Computed values

crystal; system; functional; remark; segregation energy from substitutional solution in the WSi₂ bulk (negative when the solute is bound) [eV]
Ru on the W site at the (112)[1-10] symmetric tilt grain boundary in C11b WSi₂; substitutional at the most compressed W site, one solute per 0.82 nm²; r2SCAN; not checked against measurements; -0.47